Within DFT (LDA), Cd4S4SeSn (space group I-4m2, no. 119) is found to have a mean atomic volume of 26 Å3/atom.